DFT results

MoO3 (molybdenum trioxide) in P-62m, #189, gap: G0W0 / derived from HSE06, and from the Bethe-Salpeter equation (on r2SCAN's bands, from G0W0's gap), with any spin-orbit correction / first bright exciton energy with spin-orbit correction 3.47 eV
Mn2TaGa in Fm-3m, #225 / r2SCAN meta-GGA / compression modulus 114 GPa